hybrid DFT (HSE06) predicts that Ru_Mo point defect in suspended monolayer 2H-MoSe<sub>2</sub> (remark: a hybrid suits the metal reservoir poorly; not checked against measurements) has a formation energy for charge state q = 0, with μ_Ru from hexagonal close-packed Ru and μ_Mo from body-centered cubic Mo of 2.10 eV.
hybrid DFT (HSE06) predicts that Hf_Mo–H_ad complex in free-standing monolayer 2H-MoS<sub>2</sub> (remark: the same atoms are lower as another defect; a lower bound, as the guest's own compounds aren't counted; not checked against measurements) has a Mo-rich formation energy of the neutral defect, with Hf and H chemical potentials set by hcp Hf and gaseous H<sub>2</sub> of -0.01 eV and a S-rich formation energy of the neutral defect, with Hf and H chemical potentials set by hcp Hf and gaseous H<sub>2</sub> of -2.93 eV.
rev-vdW-DF2 predicts that O_Se point defect in suspended monolayer 2H-WSe<sub>2</sub> (remark: not checked against measurements) has a formation energy of the neutral defect relative to gas-phase O<sub>2</sub> and solid Se of -1.84 eV.
r2SCAN+rVV10 gives substitutional Mo on the W site next to S vacancy in freestanding 2H-WS<sub>2</sub> monolayer (remark: a lower bound, as the guest's own compounds aren't counted; not checked against measurements) a ΔE<sub>f</sub>, neutral charge state, W-rich, Mo supplied by bcc Mo of 1.57 eV and a ΔE<sub>f</sub>, neutral charge state, S-rich, Mo supplied by bcc Mo of 0.29 eV.
r2SCAN+rVV10 gives an adatom of Sb on free-standing monolayer 1T-PtSe2 (remark: depends on the cell's size; not checked against measurements) an E^f[X^0] with μ_Sb fixed at bulk elemental Sb of 1.56 eV.
rev-vdW-DF2 gives Al_Sn point defect in suspended monolayer 1T-SnSe<sub>2</sub> (remark: a carrier spreads over the cell; a lower bound, as the guest's own compounds aren't counted; not checked against measurements) a neutral dopant formation energy in Sn-rich conditions with fcc Al as the dopant reference of -0.36 eV and a neutral dopant formation energy in Se-rich conditions with fcc Al as the dopant reference of -1.17 eV.
rev-vdW-DF2 gives N-for-S substitution in suspended single-layer GeS with puckered (phosphorene-like) structure (remark: a lower bound, as the guest's own compounds aren't counted; not checked against measurements) a neutral defect formation energy (Ge-rich, N from N<sub>2</sub> gas) of 1.53 eV and a neutral defect formation energy (S-rich, N from N<sub>2</sub> gas) of 1.99 eV.
hybrid DFT (HSE06) predicts that N-site In substitutional in a freestanding hexagonal BN sheet (remark: a lower bound, as the guest's own compounds aren't counted; not checked against measurements) has a neutral defect formation energy under B-rich conditions, with μ_In referenced to solid In of 6.03 eV and a neutral defect formation energy under N-rich conditions, with μ_In referenced to solid In of 8.70 eV.
rev-vdW-DF2 predicts that Br_Te point defect in suspended monolayer 2H-MoTe<sub>2</sub> (remark: a carrier spreads over the cell; a lower bound, as the guest's own compounds aren't counted; not checked against measurements) has a neutral defect formation energy under Mo-rich conditions, with μ_Br referenced to solid Br of 0.47 eV and a neutral defect formation energy under Te-rich conditions, with μ_Br referenced to solid Br of 0.73 eV.